Compound, Symmetry, Theory, Shear modulus of elasticity [GPa], Young's modulus [GPa]
Pt2Al, #62, r²SCAN, 65, 179
Tl3PbBi, #12, r²SCAN+rVV10, 8, 22